First-principles data

rVV10 gives Al2 Mg2 S3 Te2 (P-3m1) a min. optical phonon freq. at Γ (imag. as negative) of 31.49 cm-1.
DFT-PBEsol predicts that LiC<sub>2</sub>HO<sub>2</sub> (P-1) has a formation energy from the elements of -1.10 eV per atom.
rev-vdW-DF2 predicts that Nb1 W2 (10-10) (P-3m1) (7.8 Å slab) has a theoretical bandgap of 0.00 eV.
HISS predicts that a vanadium-on-hafnium substitution in Al2 Cu1 Hf1 (P4/mmm) (sublattice concentration 1/8) has a DOS near E<sub>F</sub> (about ±0.4 eV) of 0.278 states/eV per atom.
MS0 predicts that an iron-on-chromium substitution (12-fold site) in C6 Cr23 (Fm-3m) (sublattice concentration 1/23) has a substitutional energy of -0.55 eV.
DFT (r2SCAN) predicts that Ag1 Al1 Se2 (11-20) (R-3m) (7.4 Å slab) has an ionization energy of 6.13 eV.
HSEsol predicts that La1 Rh2 Zn5 (010) (Immm) (11.2 Å slab) (remark: doubtful) has a DOS near E<sub>F</sub> (about ±0.2 eV) of 0.348 states/eV per atom.
r2SCAN+SOC gives the neutral zinc vacancy in Ag1 Cu1 La1 Zn3 (P-6m2) (36-site supercell) a DOS near E<sub>F</sub> (about ±0.4 eV) of 0.488 states/eV per atom.